Computed values

| crystal | symmetry | system | theory | result |
|---|---|---|---|---|
| HfZrNb2N4 | C2/m | F substituting for N (next to 2 Hf, 3 Nb and 1 Zr), 12.5% F | r²SCAN | D(E) averaged from about 0.4 eV below to about 0.4 eV above E_F 0.307 states/eV per atom |
| SnPb4Te5 | I4/mmm, tetragonal | - | r²SCAN | atomic volume 34.4 A^3/atom |